Q: What does PBEsol give for Si: the Si(001) surface with 6 O added, structure 95e57f?
A: The energy relative to the initial configuration is -6.65 eV.

Q: What does PBEsol give for HfO2: polar orthorhombic HfO2 with 2 H added, in charge state +2, structure 91e0e6?
A: The energy relative to the initial configuration is -0.64 eV.